Calculated properties

formula  symmetry  functional  heat of formation [eV per atom]
ordered Ba2Si0.5Ge0.5S2Se2  Pm  MACE-MPA-0 (machine-learned potential)  -1.50